1. low-density amorphous structure of InGaZnO4 at 4.75 grams per cubic centimetre, Ga atom (bonded to 4 O; 3.39 Å from the defect) at an O vacancy holding one H (charge -1; as H on metal; the missing O was bonded to 1 Ga and 2 Zn; nearest metals Ga at 1.8 Å, Zn at 2.3 Å, Zn at 2.7 Å, In at 3.1 Å and Ga at 3.8 Å): LAK on r2SCAN geometries (remark: such values missed their lab check; a learned potential made the glass; metals trap two of the electrons, and in HSE06 such forms are almost never as stable as charge +1) ⁷¹Ga quadrupolar coupling constant C_Q -24.7 MHz